Calculated properties

r2SCAN+rVV10 gives Li3N5W2 (No. 36) a cell volume per atom of 12 Å³/atom.
G0W0 from r2SCAN (with r2SCAN's spin-orbit coupling added) gives GaAsO4 (gallium orthoarsenate) (No. 74) a theoretical min. direct gap (G0W0, incl. SOC) of 4.47 eV and a theoretical energy difference between the lowest direct and fundamental quasiparticle gaps (G₀W₀ including spin–orbit coupling) of 0.05 eV.
r²SCAN predicts that Sr4As2S (I-42d) has a cell volume per atom of 29 Å³/atom.
r2SCAN+rVV10 gives Cl5Cs2Nd (No. 62) an enthalpy of formation of -2.6 eV per atom.
HSE06 predicts that inverse spinel magnesium orthotitanate (No. 74) has a theoretical minimum direct band gap of 4.48 eV, a mass per unit volume of 3.57 g/cm³ and an E_compound − E_competing phases of 22 meV atom⁻¹. Experimentally, Mg2TiO4 (cubic, Fd-3m) has a density of 3520 kg/m³.
r²SCAN predicts that Na5S6SbSe2W (No. 82) has a net spin moment of 0.0 μB per atom.
r2SCAN+rVV10 predicts that the (100) surface plane of RbReO4 (rubidium perrhenate) (No. 62) (remark: perhaps lowered by a distortion) has an E_surf of 0.3 J m-2.
r2SCAN+rVV10 gives F28InK11Zn8 (No. 12) a net spin moment of 0.0 μB per atom.